Pt₂Pd in I4/mmm, tetragonal was studied in PBEsol, where its N(E) within ~0.2 eV of EF equals 1.880 states/eV per atom and its Fermi velocity averaged over the Fermi surface equals 3.426 10⁵ m/s.

S_P (next to 3 Al and 1 In) in InAl₅P₆ in C222, orthorhombic (sublattice concentration 1/12) was studied in PBEsol, where its substitution energy equals 0.16 eV.

Within r2SCAN, a (110)-oriented ordered PdIn₀.₇₅Al₀.₂₅ surface in P4/mmm, tetragonal (thickness t = 6.6 Å) is found to have a nearest-neighbor distance averaged over all atoms of 2.695 angstrom, a film thickness (nucleus to nucleus) of 4.899 angstrom and a min. internuclear distance of 2.515 angstrom.

The (110) surface of Ru2CoCuAl2 in P4/mmm (6.1 Å film) was studied in HSE06, where its spin polarization around the Fermi energy equals 26.45 % and its maximum spin magnetic moment on a single atom equals 1.753 Bohr magnetons.